DFT results

PET-MAD-S 1.6 (machine-learned potential) predicts that Cu2HfP2 (space group No. 164) has a lowest zone-center optical phonon frequency (negative if imaginary) of 104.7 cm-1.
HSE06 gives LaHgPO (space group No. 129) a lowest zone-center optical phonon frequency (negative if imaginary) of 28.78 cm-1.
PBEsol predicts that TiVMoRu (space group No. 216) has a lowest zone-center optical phonon frequency (negative if imaginary) of 208.6 cm-1, an EPC constant λ of 0.430 and an electron mean free path at 300 K of 6.590 nm.
PBEsol gives AlN (space group F-43m) (+1.5% uniaxial strain along [111]) a lowest zone-center optical phonon frequency (negative if imaginary) of 633.4 cm-1, a mean phonon thermal conductivity κ_ph at a temperature of 300 K of 263.8 W/(m K), a lattice thermal conductivity perpendicular to the c axis at 300 K of 267.0 W/(m K), a κ_L,c(300 K) of 257.3 W/(m K) and a mean κ_lat of the monoisotopic crystal at T = 300 K of 264.2 W/(m K). In the lab, unstrained AlN (P63mc) shows a thermal conductivity of 180 W/(m K) (substrate ceramic) and a thermal conductivity of 250 W/(m K) (ceramic). In the lab, unstrained AlN (wurtzite, P63mc) shows a thermal conductivity of 2.5 W/(cm K) (single crystal, 300 K).
HSE06+D3(BJ) gives HfZrSnS6 (space group No. 146) (pressure: 0.5 GPa) a lowest zone-center optical phonon frequency (negative if imaginary) of 52.20 cm-1.
MACE-MPA-0 (machine-learned potential) predicts that NaCd2AlS4 (space group I-42m) (on the lattice of NaMg2AlS4) has a lowest zone-center optical phonon frequency (negative if imaginary) of 49.34 cm-1.
r2SCAN gives Ti3GeO8 (space group P-4m2) a lowest zone-center optical phonon frequency (negative if imaginary) of 72.47 cm-1, a mean phonon thermal conductivity κ_ph at a temperature of 300 K of 10.14 W/(m K), a lattice thermal conductivity perpendicular to the c axis at 300 K of 12.50 W/(m K), a κ_L,c(300 K) of 5.434 W/(m K) and a mean κ_lat of the monoisotopic crystal at T = 300 K of 10.21 W/(m K).
r2SCAN gives Cd2OS (space group P3m1) (at 1 GPa) a lowest zone-center optical phonon frequency (negative if imaginary) of 39.88 cm-1.
r2SCAN gives Sn2Mo2CGe3 (space group No. 25) (remark: doubtful: it relaxed to a cell whose proportions differ from the given one's by over 8%) a lowest zone-center optical phonon frequency (negative if imaginary) of -68.68 cm-1.
PBEsol gives ordered Ge0.3Si0.7 (space group No. 44) (ε = +1% along [010], all other strain components zero) a lowest zone-center optical phonon frequency (negative if imaginary) of 76.65 cm-1.
PET-MAD-S 1.6 (machine-learned potential) predicts that Al3PAsSb (space group P3m1) has a lowest zone-center optical phonon frequency (negative if imaginary) of 59.14 cm-1, a mean phonon thermal conductivity κ_ph at a temperature of 300 K of 31.39 W/(m K), a lattice thermal conductivity perpendicular to the c axis at 300 K of 36.48 W/(m K), a κ_L,c(300 K) of 21.21 W/(m K) and a mean κ_lat of the monoisotopic crystal at T = 300 K of 31.70 W/(m K).
rVV10 predicts that ZrPtS3Te (space group No. 156) has a lowest zone-center optical phonon frequency (negative if imaginary) of 28.27 cm-1.
r²SCAN+D3(BJ) gives In2GaTeSe2 (space group No. 156) ([11-20] axis strained uniaxially by +0.8%) a lowest zone-center optical phonon frequency (negative if imaginary) of 13.41 cm-1.
PBEsol gives In2GaAl2Sb5 (space group R3m) (at 0.5 GPa) a lowest zone-center optical phonon frequency (negative if imaginary) of 27.04 cm-1.
PBEsol predicts that Fe4Al3Si (space group No. 123) has a lowest zone-center optical phonon frequency (negative if imaginary) of 139.3 cm-1.
HISS gives Sr2WCO6 (space group No. 2) a lowest zone-center optical phonon frequency (negative if imaginary) of -708.8 cm-1.
HSE06 predicts that LaAgSi (space group No. 109) (biaxially strained by -1.2% in the (001) plane) has a lowest zone-center optical phonon frequency (negative if imaginary) of 65.94 cm-1.
rev-vdW-DF2 predicts that ordered Ba0.25Sr0.5Ca0.25Se (space group No. 10) has a lowest zone-center optical phonon frequency (negative if imaginary) of 61.26 cm-1.
r2SCAN predicts that Sr3Sc2O6 (space group No. 139) (biaxially strained by +2.4% in the (001) plane) has a lowest zone-center optical phonon frequency (negative if imaginary) of 53.64 cm-1, a ⟨ε_∞⟩ of 3.712, a long-wavelength index of refraction (isotropic average) of 1.927 and a birefringence (n_e − n_o) of -0.004.
r2SCAN predicts that NaZn2AlS4 (space group No. 121) has a lowest zone-center optical phonon frequency (negative if imaginary) of 94.03 cm-1, a ⟨ε_∞⟩ of 4.591, a long-wavelength index of refraction (isotropic average) of 2.143 and a birefringence (n_e − n_o) of -0.030.
PBEsol predicts that AlRuAs (space group P4/nmm) has a lowest zone-center optical phonon frequency (negative if imaginary) of 93.15 cm-1, a phonon contribution to the basal-plane electrical resistivity at 300 K of 58.49 μΩ·cm, a phonon contribution to the c-axis resistivity at 300 K of 23.12 μΩ·cm, an EPC constant λ of 0.276 and an electron mean free path at 300 K of 8.826 nm.
PBEsol gives CdHgZn2Te4 (space group P3m1) a lowest zone-center optical phonon frequency (negative if imaginary) of 19.90 cm-1, a mean phonon thermal conductivity κ_ph at a temperature of 300 K of 2.032 W/(m K), a lattice thermal conductivity perpendicular to the c axis at 300 K of 2.387 W/(m K) and a mean κ_lat of the monoisotopic crystal at T = 300 K of 2.061 W/(m K).
PET-OMat-S (machine-learned potential) gives Sc2SbTe (space group R-3m) a lowest zone-center optical phonon frequency (negative if imaginary) of 110.3 cm-1.
r2SCAN predicts that Sc4In3N7 (space group No. 160) ([0001] axis strained uniaxially by -3%) has a lowest zone-center optical phonon frequency (negative if imaginary) of 72.62 cm-1, a ⟨ε_∞⟩ of 8.500 and a long-wavelength index of refraction (isotropic average) of 2.916.
PBEsol gives L12 NbRu3 (space group No. 221) (biaxially strained by -2.4% in the (111) plane) a lowest zone-center optical phonon frequency (negative if imaginary) of 146.1 cm-1.
PBEsol gives CdPt5Sb (space group P4/mmm) a lowest zone-center optical phonon frequency (negative if imaginary) of 69.02 cm-1.
HSE06 predicts that ordered In0.25Ga0.5Al0.25As (space group No. 25) (biaxially strained by +2.4% in the (100) plane) has a lowest zone-center optical phonon frequency (negative if imaginary) of 59.03 cm-1.
PET-MAD-S 1.6 (machine-learned potential) predicts that CsAgSe (space group No. 194) has a lowest zone-center optical phonon frequency (negative if imaginary) of 40.08 cm-1.
PBEsol gives ordered In0.5Al0.5Te (space group No. 140) a lowest zone-center optical phonon frequency (negative if imaginary) of -34.51 cm-1.
PBEsol predicts that In3Al3P2Sb4 (space group No. 156) (at the lattice parameters of Ga3Al3P2Sb4) has a lowest zone-center optical phonon frequency (negative if imaginary) of 17.47 cm-1.
PET-MAD-S 1.6 (machine-learned potential) gives alpha-hafnium (biaxially strained by -0.5% in the (10-10) plane) a lowest zone-center optical phonon frequency (negative if imaginary) of 79.55 cm-1.
PBEsol predicts that BaCaAgBi (space group No. 216) has a lowest zone-center optical phonon frequency (negative if imaginary) of 53.10 cm-1.